Calculated properties

formula	system	functional	remark	result
amorphous In-Zn mixed oxide with a molar In-to-Zn ratio of 2:1	O atom (bonded to 4 In; 3.74 Å from the defect) at an O vacancy (charge 0; the missing O was bonded to 3 In; nearest metals In at 1.4 Å, In at 2.1 Å, In at 2.4 Å, In at 3.3 Å and In at 3.3 Å)	DFT (r2SCAN)	not checked against measurements; a learned potential made the glass; with the core hole its sign may differ	initial-state ΔBE(O 1s) vs. the O mean in the defect-free film 0.14 eV; initial-state chemical shift of the O 1s XPS binding energy from the same atom's defect-free value 0.14 eV
Ir(111)-(2×2) with 0.25 ML of O in fcc sites	O atom (in OH; bonded to H, and to Ir of the surface) of reacted acetic acid (split into C2H3O (on Ir and O) and OH (on Ir)), coverage 0.98 per nm²	r2SCAN+rVV10	other products may be lower	bond distance R(O–H) 0.97 Å; adsorbate–substrate bond distance d(O–Ir) 1.98 Å; height above the topmost non-hydrogen atom of the adsorbate-free surface 0.8 Å